CsK2TlCl4 (P2/m), +2.4% biaxial strain in the (001) plane
functional: HISS
volume: 35 Å³/atom

rhombohedral Cd8S6SeTe (R3m, No. 160), uniaxially strained by -2% along [0001]
functional: HSE06
theoretical band gap: 0.6 eV